Computed values

At the DFT (r2SCAN) level, the (010) surface of SbAsSe3 (space group P21/c) (remark: on (010), next to As and Se) shows a barrier to splitting gaseous H2 in r2SCAN of 1.661 eV, a transition-state energy for splitting H2 in r2SCAN of 1.66 eV and an energy of H2's fragments side by side in r2SCAN of 0.88 eV.
According to DFT (r2SCAN), the (110) facet of ZnInGeAs₃ (space group I4̄2d, #122) (remark: on (110), next to As and Ge) has a barrier to splitting gaseous H2 in r2SCAN of 0.545 eV, a barrier to splitting adsorbed H2 in r2SCAN of 0.60 eV, a transition-state energy for splitting H2 in r2SCAN of 0.55 eV and an energy of H2's fragments side by side in r2SCAN of -0.21 eV.